Simulation summary

NbSi (space group P2_13, #198), substitutional vanadium impurity at the Nb site, 1-in-16 replacement; vdW-DF3-opt2 (remark: doubtful: it includes the strain energy of another functional's geometry); substitution energy: 0.28 eV
Fe9Ni2Pt (space group P4/mmm, #123), substitutional Ag impurity at the Fe site (Ag_Fe) (next to 8 Fe), 1-in-18 replacement; PET-OMat-S (machine-learned potential); substitution energy: 1.17 eV